Simulation summary

1. α-cristobalite SiO2(101) with a single-silanol density of 4.9 nm⁻², band of the bend of CH bonded to two C and Hf (mixed with the C-C stretch of CH bonded to two C and Hf; the 3rd highest in wavenumber of 6 such; 4 modes per cell) at the reacting site before the step O-Hf(C5H5)2Cl* + H2O → O-Hf(C5H5)2(OH)* + HCl (earlier: HfCp2Cl2 binds at O-H and loses Cl as HCl), 1.6 nm² cell: PBEsol (remark: not checked against measurements; rough, from few k-points) IIR per cell (in-plane, x + y) 8.4 km/mol